Calculated properties

crystal & space group & case & method & remark & result \\
\hline
cubic HfFeCo$_{4}$ intermetallic & F$\bar{4}$3m, No. 216 & - & PBEsol+DMFT & - & largest persistent d-electron local moment in the paramagnet 2.526 μB; maximum short-time (τ = 0) d-shell moment 2.746 μB \\
rhombohedral indium gallium aluminum nitride In$_{2}$Ga$_{3}$Al$_{2}$N$_{7}$ & R3m, No. 160 & - & HSE06 & - & average volume per atom 12.2 Å3/atom \\
HgCu5 & P4/mmm & - & HSE06 & doubtful: it includes the strain energy of another functional's geometry & ΔE (vs. P$\bar{6}$2m phase) 8.31 meV per atom \\
VZrS4 & I-4 & - & r²SCAN & - & net magnetic moment μ 0.17 μB per atom \\
trigonal Si$_{9}$C$_{7}$ & P3m1, No. 156 & at 2 GPa & r2SCAN+rVV10 & - & volumetric strain -2.654 % \\
MgCa & Pm-3m & - & HSE06 & - & average volume per atom 31.6 Å3/atom \\
tetragonal TiV$_{5}$W$_{2}$ intermetallic & I4/mmm, No. 139 & - & HSE06 & - & density of electronic states g(E) within roughly 0.2 eV on either side of the Fermi level 1.029 states/eV per atom \\
monoclinic Ag$_{2}$HgSiSeTe$_{3}$ & Cm, No. 8 & - & LDA & doubtful: the gap is so narrow that the bands may be inverted & m$_{e}$* 0.07 m₀ \\
tetragonal CsCaBi intermetallic & P4/nmm, No. 129 & at 3 GPa & r²SCAN & - & average volume per atom 40.1 Å3/atom \\
monoclinic RuCuAl$_{4}$ intermetallic & C2/m, No. 12 & uniaxial strain ∥ [100]: -3% & PBEsol+DMFT & - & largest persistent d-electron local moment in the paramagnet 0.043 μB; maximum short-time (τ = 0) d-shell moment 1.383 μB; quasi-particle mass in units of the bare band mass 1.071 \\
monoclinic lithium aluminum oxide LiAlO$_{2}$ & Cm, No. 8 & - & MS1 & doubtful: it includes the strain energy of another functional's geometry & ΔE relative to the I$\bar{4}$2d configuration 102.7 meV per atom \\
hexagonal ordered Sc$_{3}$Ga$_{0.5}$Al$_{0.5}$ & P$\bar{6}$m2, No. 187 & - & r²SCAN & - & average volume per atom 21.4 Å3/atom \\
tetragonal SrAgTeBr & P4/nmm, No. 129 & - & PBEsol+D3(BJ) & - & average volume per atom 25.6 Å3/atom \\
rhombohedral Na$_{3}$VSSe$_{3}$ & R3m, No. 160 & - & HSE06 & - & B$_{0}$ 9 GPa \\
rhombohedral nickel germanide Ni$_{3}$Ge$_{4}$ & R$\bar{3}$m, No. 166 & same cell size and shape as Ir$_{3}$Ge$_{4}$ & r²SCAN & - & calculated E$_{gap}$ 0.00 eV \\
ScZnIn2 & P4/mmm & - & vdW-DF & - & density of electronic states g(E) within roughly 0.2 eV on either side of the Fermi level 0.347 states/eV per atom; average Fermi velocity 7.379 10⁵ m/s \\